Simulation summary

We ran PET-OMAD-S (machine-learned potential) on CaB2Se4 in I4/m, tetragonal and found that its VRH shear modulus G is 12.72 GPa, its isotropic Young's modulus in the Voigt–Reuss–Hill (VRH) scheme is 33.29 GPa, its elastic stiffness coefficient c11 is 51.89 GPa, its elastic stiffness coefficient c12 is 17.48 GPa, its elastic stiffness coefficient c13 is 4.23 GPa and its elastic stiffness coefficient c33 is 114.1 GPa.
When VCu in P4/mmm (on the lattice of VRh) is calculated with PET-OMat-S (machine-learned potential), the VRH shear modulus G is 37.17 GPa, the isotropic Young's modulus in the Voigt–Reuss–Hill (VRH) scheme is 100.6 GPa, the elastic stiffness coefficient c11 is 128.2 GPa, the elastic stiffness coefficient c12 is 92.87 GPa, the elastic stiffness coefficient c13 is 118.0 GPa and the elastic stiffness coefficient c33 is 160.4 GPa.
We ran PET-MAD-S 1.6 (machine-learned potential) on Cd5SeTe4 in I-4 and found that its VRH shear modulus G is 12.96 GPa, its isotropic Young's modulus in the Voigt–Reuss–Hill (VRH) scheme is 35.03 GPa, its elastic stiffness coefficient c11 is 53.60 GPa, its elastic stiffness coefficient c12 is 30.06 GPa, its elastic stiffness coefficient c13 is 34.42 GPa and its elastic stiffness coefficient c33 is 48.45 GPa.
We ran PET-OMat-S (machine-learned potential) on intermetallic TaZn3 in P-6m2, hexagonal and found that its VRH shear modulus G is 16.59 GPa, its isotropic Young's modulus in the Voigt–Reuss–Hill (VRH) scheme is 47.15 GPa, its elastic stiffness coefficient c11 is 114.1 GPa, its elastic stiffness coefficient c12 is 112.8 GPa, its elastic stiffness coefficient c13 is 66.22 GPa and its elastic stiffness coefficient c33 is 176.6 GPa.